Calculated properties

| Compound | Case | Functional | Remark | Result |
|---|---|---|---|---|
| a-In-Zn-O (cation ratio In:Zn = 1:5) | Zn atom (bonded to 4 O; 3.08 Å from the defect) at interstitial H (charge -1; as H on metal; nearest metals Zn at 1.7 Å, Zn at 1.7 Å, Zn at 1.9 Å, Zn at 3.1 Å and Zn at 3.2 Å) | r2SCAN meta-GGA | such values missed their lab check; a learned potential made the glass; usually not the lowest form at this charge; the sign means little, as η is near 1 | ⁶⁷Zn NQCC (C_Q) 13.5 MHz; EFG tensor asymmetry 0.92 |
| amorphous 1:3:2 indium-gallium-zinc oxide | Zn atom (bonded to 4 O; 3.68 Å from the defect) at interstitial H (charge -1; as H on metal; nearest metals Ga at 1.6 Å, Zn at 2.3 Å, Zn at 2.4 Å, Ga at 2.7 Å and Zn at 3.1 Å) | LAK on r2SCAN geometries | such values missed their lab check; a learned potential made the glass; usually not the lowest form at this charge | ⁶⁷Zn NQCC (C_Q) 27.7 MHz |
| amorphous In-Zn oxide (In:Zn = 1:3) | Zn atom (bonded to 4 O; 3.81 Å from the defect) at interstitial H (charge -1; as a hydroxyl; nearest metals In at 2.6 Å, Zn at 2.7 Å, In at 2.7 Å, Zn at 2.9 Å and Zn at 2.9 Å) | r2SCAN meta-GGA | such values missed their lab check; a learned potential made the glass; it may ionize in a larger cell; metals trap two of the electrons, and in HSE06 such forms are almost never as stable as charge +1; includes a lasting rearrangement of the glass | ⁶⁷Zn NQCC (C_Q) 21.9 MHz; EFG tensor asymmetry 0.20 |
| amorphous 5:1:6 indium-gallium-zinc oxide | Zn atom (bonded to 4 O; 3.48 Å from the defect) at an O vacancy holding two H (charge 0; as one H on metal and a hydroxyl; the missing O was bonded to 2 In and 1 Ga; nearest metals Ga at 1.9 Å, In at 2.3 Å, In at 2.5 Å, Zn at 3.2 Å and Zn at 3.8 Å) | HSE06 on r2SCAN geometries | such values missed their lab check; a learned potential made the glass; it may ionize in a larger cell | ⁶⁷Zn NQCC (C_Q) 22.5 MHz |
| a-Ga-Zn-O (cation ratio Ga:Zn = 1:2) | Zn atom (with a share of the trapped electrons; neighbours O at 1.98, 2.12 and 2.34 Å; nearest metal Zn at 2.40 Å; 3.78 Å from the defect) at interstitial H (charge -1; as a hydroxyl; nearest metals Ga at 2.4 Å, Ga at 2.5 Å, Zn at 2.8 Å, Ga at 2.8 Å and Zn at 3.3 Å) | r2SCAN meta-GGA | such values missed their lab check; a learned potential made the glass; it may ionize in a larger cell; metals trap two of the electrons, and in HSE06 such forms are almost never as stable as charge +1; includes a lasting rearrangement of the glass | ⁶⁷Zn NQCC (C_Q) -30.1 MHz; EFG tensor asymmetry 0.67 |
| amorphous In-Zn oxide (In:Zn = 1:2) | Zn atom (bonded to 4 O; 3.55 Å from the defect) at an O vacancy holding one H (charge -1; as H on metal; the missing O was bonded to 2 In and 2 Zn; nearest metals In at 1.9 Å, Zn at 2.1 Å, Zn at 2.1 Å, In at 2.2 Å and Zn at 3.5 Å) | LAK on r2SCAN geometries | such values missed their lab check; a learned potential made the glass; it may ionize in a larger cell; metals trap two of the electrons, and in HSE06 such forms are almost never as stable as charge +1 | ⁶⁷Zn NQCC (C_Q) 21.5 MHz |
| amorphous 3:1:1 indium-gallium-zinc oxide | Zn atom (bonded to 3 O and 1 H; to 4 O without the defect; 1.69 Å from the defect) at an O vacancy with one H 2.2 Å away (charge -1; as H on metal; the missing O was bonded to 2 In and 1 Zn; the metals nearest to the vacant site are In at 1.6 Å, Zn at 1.7 Å, In at 2.4 Å, Ga at 3.3 Å and In at 3.5 Å) | LAK on r2SCAN geometries | such values missed their lab check; a learned potential made the glass; it may ionize in a larger cell; metals trap two of the electrons, and in HSE06 such forms are almost never as stable as charge +1; the sign means little, as η is near 1 | ⁶⁷Zn NQCC (C_Q) -9.3 MHz |
| a-Ga-Zn-O (cation ratio Ga:Zn = 1:5) | Zn atom (bonded to 4 O; 3.09 Å from the defect) at interstitial H (charge -1; as H on metal; nearest metals Zn at 1.6 Å, Zn at 1.7 Å, Zn at 2.8 Å, Zn at 3.1 Å and Zn at 3.2 Å) | r2SCAN meta-GGA | such values missed their lab check; a learned potential made the glass; usually not the lowest form at this charge; includes a lasting rearrangement of the glass | ⁶⁷Zn NQCC (C_Q) 22.3 MHz; EFG tensor asymmetry 0.54 |
| amorphous 1:1:2 indium-gallium-zinc oxide | Zn atom (bonded to 4 O; 3.23 Å from the defect) at an O vacancy (charge +2; the missing O was bonded to 2 In and 2 Zn; nearest metals Zn at 2.3 Å, In at 2.3 Å, In at 2.3 Å, Zn at 2.8 Å and Zn at 3.2 Å) | LAK on r2SCAN geometries | such values missed their lab check; a learned potential made the glass; the sign means little, as η is near 1 | ⁶⁷Zn NQCC (C_Q) 23.3 MHz |
| amorphous In-Ga-Zn oxide (In:Ga:Zn = 2:1:3) | Zn atom (bonded to 4 O at 1.98 to 2.06 Å), defect-free, quenched sample 3 | HSE06 on r2SCAN geometries | such values missed their lab check; a learned potential made the glass | ⁶⁷Zn NQCC (C_Q) -19.9 MHz |
| a-Ga-Zn-O (cation ratio Ga:Zn = 1:1) | Zn atom (bonded to 4 O; 3.87 Å from the defect) at an O vacancy (charge 0; the missing O was bonded to 2 Ga and 1 Zn; nearest metals Ga at 1.5 Å, Ga at 1.7 Å, Zn at 2.5 Å, Ga at 3.5 Å and Ga at 3.8 Å) | r2SCAN meta-GGA | such values missed their lab check; a learned potential made the glass | ⁶⁷Zn NQCC (C_Q) 26.0 MHz; EFG tensor asymmetry 0.56 |
| amorphous 1:4:1 indium-gallium-zinc oxide | Zn atom (bonded to 4 O; 2.93 Å from the defect) at an O vacancy holding two H (charge +2; as one H on metal and a hydroxyl; the missing O was bonded to 1 In, 1 Ga and 1 Zn; nearest metals Ga at 2.1 Å, Zn at 2.2 Å, In at 2.7 Å, Ga at 2.8 Å and Zn at 3.1 Å) | HSE06 on r2SCAN geometries | such values missed their lab check; a learned potential made the glass | ⁶⁷Zn NQCC (C_Q) 18.8 MHz |
| a-Ga-Zn-O (cation ratio Ga:Zn = 5:1) | Zn atom (neighbours O at 1.87, 1.98, 2.00 and 2.47 Å; nearest metal Zn at 2.87 Å; 3.32 Å from the defect) at an O vacancy (charge +2; the missing O was bonded to 3 Ga; nearest metals Ga at 2.3 Å, Ga at 2.3 Å, Ga at 2.9 Å, Ga at 3.0 Å and Zn at 3.3 Å) | HSE06 on r2SCAN geometries | such values missed their lab check; a learned potential made the glass; includes a lasting rearrangement of the glass | ⁶⁷Zn NQCC (C_Q) 42.4 MHz; EFG tensor asymmetry 0.67 |
| low-density amorphous InGaZnO4 (5.24 g/cm³) | Zn atom (bonded to 4 O; 1.80 Å from the defect) at an O vacancy (charge +2; the missing O was bonded to 1 In, 1 Ga and 1 Zn; nearest metals Zn at 1.8 Å, In at 2.3 Å, Ga at 2.5 Å, Ga at 3.5 Å and In at 4.0 Å) | HSE06 on r2SCAN geometries | such values missed their lab check; a learned potential made the glass; includes a lasting rearrangement of the glass | ⁶⁷Zn NQCC (C_Q) -23.6 MHz |
| amorphous 5:1:3 indium-gallium-zinc oxide | Zn atom (bonded to 3 O; to 4 O without the defect; 3.83 Å from the defect) at an O vacancy holding one H (charge -1; as H on metal; the missing O was bonded to 4 In; nearest metals In at 1.7 Å, In at 1.8 Å, In at 2.2 Å, In at 2.4 Å and Zn at 3.2 Å) | HSE06 on r2SCAN geometries | such values missed their lab check; a learned potential made the glass; it may ionize in a larger cell; metals trap two of the electrons, and in HSE06 such forms are almost never as stable as charge +1 | ⁶⁷Zn NQCC (C_Q) 46.6 MHz |
| amorphous In-Ga-Zn oxide (In:Ga:Zn = 1:1:4) | Zn atom (bonded to 4 O; 3.17 Å from the defect) at an O vacancy with one H 2.9 Å away (charge -1; as H on metal; the missing O was bonded to 4 Zn; the metals nearest to the vacant site are Zn at 1.1 Å, Zn at 1.6 Å, Zn at 2.2 Å, Zn at 3.2 Å and Zn at 3.3 Å) | HSE06 on r2SCAN geometries | such values missed their lab check; a learned potential made the glass; metals trap two of the electrons, and in HSE06 such forms are almost never as stable as charge +1; includes a lasting rearrangement of the glass | ⁶⁷Zn NQCC (C_Q) 36.1 MHz |
| a-In-Zn-O (cation ratio In:Zn = 2:1) | Zn atom (bonded to 4 O; 2.46 Å from the defect) at interstitial H (charge +1; as a hydroxyl; nearest metals Zn at 2.4 Å, Zn at 2.5 Å, Zn at 2.5 Å, In at 2.8 Å and Zn at 2.9 Å) | HSE06 on r2SCAN geometries | such values missed their lab check; a learned potential made the glass; the sign means little, as η is near 1 | ⁶⁷Zn NQCC (C_Q) -14.3 MHz |
| a-In-Zn-O (cation ratio In:Zn = 1:1) | Zn atom (bonded to 4 O; 2.89 Å from the defect) at interstitial H (charge -1; as a hydroxyl; nearest metals In at 2.6 Å, Zn at 2.6 Å, In at 2.6 Å, In at 2.9 Å and Zn at 2.9 Å) | LAK on r2SCAN geometries | such values missed their lab check; a learned potential made the glass; metals trap two of the electrons, and in HSE06 such forms are almost never as stable as charge +1; includes a lasting rearrangement of the glass | ⁶⁷Zn NQCC (C_Q) 21.3 MHz |
| amorphous In-Ga-Zn oxide (In:Ga:Zn = 1:3:6) | Zn atom (bonded to 5 O at 1.93 to 2.45 Å), defect-free, quenched sample 8 | HSE06 on r2SCAN geometries | such values missed their lab check; a learned potential made the glass | ⁶⁷Zn NQCC (C_Q) 23.0 MHz |
| amorphous In-Ga-Zn oxide (In:Ga:Zn = 2:1:2) | Zn atom (bonded to 3 O and 1 H; to 4 O without the defect; 1.69 Å from the defect) at an O vacancy holding one H (charge -1; as H on metal; the missing O was bonded to 2 In and 2 Zn; nearest metals In at 2.0 Å, Zn at 2.0 Å, In at 2.1 Å, Zn at 2.3 Å and Ga at 3.4 Å) | r2SCAN meta-GGA | such values missed their lab check; a learned potential made the glass; it may ionize in a larger cell; metals trap two of the electrons, and in HSE06 such forms are almost never as stable as charge +1 | ⁶⁷Zn NQCC (C_Q) 31.7 MHz; EFG tensor asymmetry 0.25 |
| a-Ga-Zn-O (cation ratio Ga:Zn = 2:1) | Zn atom (bonded to 5 O; 3.57 Å from the defect) at interstitial H (charge -1; as H on metal; nearest metals Ga at 1.5 Å, Ga at 2.5 Å, Ga at 2.8 Å, Ga at 3.0 Å and Ga at 3.1 Å) | LAK on r2SCAN geometries | such values missed their lab check; a learned potential made the glass; usually not the lowest form at this charge | ⁶⁷Zn NQCC (C_Q) -15.4 MHz |
| amorphous 1:2:1 indium-gallium-zinc oxide | Zn atom (neighbours O at 1.93, 2.05 and 2.31 Å; H at 1.60 Å; nearest metal Ga at 2.83 Å; 1.6 Å from the defect) at interstitial H (charge -1; as H on metal; nearest metals Zn at 1.6 Å, Zn at 1.8 Å, Zn at 2.9 Å, In at 3.3 Å and Ga at 3.5 Å) | r2SCAN meta-GGA | such values missed their lab check; a learned potential made the glass; usually not the lowest form at this charge; includes a lasting rearrangement of the glass; the sign means little, as η is near 1 | ⁶⁷Zn NQCC (C_Q) -27.9 MHz; EFG tensor asymmetry 0.96 |